Calculations on a Ga atom (neighbours O at 1.80, 1.86 and 1.91 Å; H at 1.66 Å; nearest metal Ga at 2.95 Å; 1.6 Å from the defect) at an O vacancy holding one H (charge +1; as H on metal; the missing O was bonded to 3 Ga; nearest metals Ga at 1.6 Å, Ga at 1.9 Å, Ga at 3.0 Å, Ga at 3.2 Å and Ga at 3.6 Å) in amorphous Ga-Zn oxide (Ga:Zn = 5:1) with r2SCAN ΔSCF (remark: not checked against measurements; a learned potential made the glass; includes a lasting rearrangement of the glass; without the cell's charged background, about 0.2 eV higher per unit of positive charge) yield a XPS chemical shift ΔEb of the Ga 2p level relative to its mean in the defect-free film of 0.52 eV.